[ωB97X-D3(BJ)] TS of the ligand exchange TiI4(g) + Ga(CH3)3(g) → Ti(CH3)I3(g) + Ga(CH3)2I(g), singlet pathway, elementary step 1 of 2: Ga–I separation for the bond created by the reaction = 2.84 Å, MBO of the Ga–I bond that forms in the reaction = 0.23